DFT results

## Rh [Fm-3m], Sc substituting for Rh, 1 in 27
PBEsol results
density of states within about 0.4 eV of the Fermi level: 1.311 states/eV per atom